Task: estimate the vdW-DF3-opt2 result for CuAl2-type FeGe₂.
Answer: formation energy -0.08 eV per atom

Q: What does HSEsol give for BaTe₄O₉ [C2/c]?
A: The formation energy is -1.39 eV per atom.

Task: estimate the HSE06 result for Li2ZnSnSe4 [Pc] (on the r2SCAN structure).
Answer: calculated least direct gap 2.58 eV
When it is measured, the band gap is 2.0 eV (monoclinic).

Q: What does PBE0 give for Co₃S₄ [Fd3̄m]?
A: The spin moment of Co is 2.45 μB.